Computed values

At the r2SCAN+SOC level, the (110) surface of RhBi4 [P4/nbm] (19.9 Å film) shows a work function of 3.94 eV.
At the r2SCAN meta-GGA level, an Al3Sc5(110) slab [P4/mmm] (4.4 Å thick) shows a work function of 3.41 eV.
At the r2SCAN+D3(BJ)-ATM level, a Zr4CN3(10-10) slab [P-3m1] (13.8 Å thick) shows a work function of 3.26 eV.
According to HSE06 hybrid DFT, a slab model of the (101) surface of Cr8Mo (≈8-Å-thick layer, film plane {310} in the underlying cubic frame, outermost Cr exchanged for V) has a work function of 3.88 eV.
According to HSE06 hybrid DFT, a Ni6Fe(10-11) slab [R-3] (8.2 Å thick) (remark: doubtful) has a work function of 3.95 eV.
At the HSE06 hybrid DFT level, a Pd4Pt(110) slab [I4/m] (13.0 Å thick) shows a work function of 4.87 eV.
At the HSE12s level, an Ir4Sc2Mg2B(101) slab [I4/mmm] (9.4 Å thick) shows a work function of 4.04 eV.
At the vdW-DF-C09 level, a (100) film of Y2Ni2Sn (about 7 Å thick (on the ordered crystal's own axes), with Pt for the outermost Ni) shows a work function of 2.76 eV.
At the HISS level, the (100) surface of Ag4Zn3 [I4/mmm] (4.6 Å film) shows a work function of 4.05 eV.
According to HSE06 hybrid DFT, the (10-10) surface of Ba2Sr7 [P-3m1] (11.6 Å film) has a work function of 2.39 eV.
According to DFT-LDA, a CuSr(11-20) slab [R-3m] (8.5 Å thick) has a work function of 3.02 eV.
According to DFT (PBEsol), a (100) film of ScAlGe (about 8 Å thick (on the ordered crystal's own axes), with In for the outermost Al) has a work function of 3.30 eV.
According to r2SCAN meta-GGA, a slab model of the (10-10) surface of CdO (~13 Å thick, outermost O replaced by Te) (remark: doubtful) has a work function of 4.21 eV.
At the r2SCAN meta-GGA level, a CoRu2Mo(11-20) slab [P-6m2] (4.0 Å thick) shows a work function of 4.08 eV.
At the r2SCAN meta-GGA level, the (11-20) surface of YNbN2 [P63/mmc] (6.3 Å film) shows a work function of 3.07 eV.
According to DFT (PBEsol), a SnNbY(100) slab [P4/nmm] (4.2 Å thick) has a work function of 3.52 eV.